a substrate-free ultrathin film of anatase-type TiO2 (parent space group I41/amd, (101) orientation, 6 cation layers) (dopants in the second cation layer: 2 Gd for Ti and 1 O vacancy in a bare 2×1 cell of 39 Å²) was studied in r²SCAN+rVV10 (remark: this method missed its lab check), where its segregation energy from the film's middle (negative if favorable) equals -0.218 eV per Gd.